Task: estimate the PBEsol result for triclinic Mg<sub>2</sub>CdAs<sub>2</sub>O<sub>8</sub> (space group P-1).
Answer: ΔH<sub>f</sub> -1.82 eV per atom